When Ta3NbRu2 [Amm2] is calculated with GGA-PBEsol, the shear modulus (Hill average) is 70.52 GPa, the Young's modulus (Hill average) is 193.3 GPa, the highest zone-centre vibration of the computed cell is 230.6 cm⁻¹, the energy of mixing from Ta2Ru and Nb2Ru in the I4/mmm structure is -1.696 meV/atom, the Poisson's ratio (Hill average) is 0.370 and the longitudinal speed of sound in a polycrystal is 4.891 km/s. We ran HISS on a (010) slab of SnZnPSb [Cc] (film thickness 8.4 Å) and found that its calculated smallest direct gap is 1.550 eV. When a Pd atom occupying a Pt lattice site (PdPt) (site 2 of 2) in AlPt2 [Pnma] (6.25% Pd doping) is calculated with r²SCAN, the lattice constant a is 5.415 Å, the lattice constant b is 4.078 Å, the lattice constant c is 7.920 Å, the mean distance from the doped site to its 13 nearest neighbours is 2.797 Å and the change in volume per atom is -0.116 %. When Zr2Ti2PdAu [I-4m2] is calculated with optB86b-vdW, the density of states within about 0.4 eV of the Fermi level is 0.785 states/eV per atom. When Lu substituting for Nb in Cu3Nb2O8 [P-1] (1 in 4) is calculated with r²SCAN (remark: not the ground state), the lattice constant a is 5.333 Å, the lattice constant b is 5.432 Å, the lattice constant c is 6.004 Å, the mean distance from the doped site to its 6 nearest neighbours is 2.214 Å and the change in volume per atom is 1.664 %. When MnW3Fe2B4 [Amm2] is calculated with SevenNet-l3i5 (machine-learned potential), the volume is 10.2 Å³ per atom. When a (110) slab of AlPt2Ti [P4/mmm] (film thickness 4.0 Å) is calculated with PBEsol+DMFT, the largest lasting moment of a d shell in the paramagnet is 0.426 μB, the largest instantaneous moment of a d shell is 1.628 μB and the mass enhancement of the quasiparticles is 1.398. We ran BEEF-vdW on a neutral C interstitial in Ti6PtIn [Pm-3] (32-atom cell, from the pure elements) (remark: doubtful: it includes the strain energy of another functional's geometry) and found that its defect formation energy is 0.80 eV.